Computed values

Calculations on C28H22N4 (P-1, no. 2) with r²SCAN+rVV10 shifted to the HSE06 gap yield a refractive index at 589 nm at 50° to the c axis of 1.64, a n (λ = 589 nm, E at 22° to b) of 2.17 and a refractive index at 589 nm at 49° to the c axis of 2.44.